Q: What does optB88-vdW//rev-vdW-DF2 give for the reaction Ru(cymene)* + O* → Ru(cyclo[C(C(CH3)2)CHCHC(CH3)CHCH])* + OH* on Ru(0001) (cymene: p-cymene) (remark: the same calculation in rev-vdW-DF2 missed its lab check; the barrier may be too low, as DFT didn't follow the whole path)?
A: The energy barrier measured from the isolated adsorbed reactants is 1.44 eV.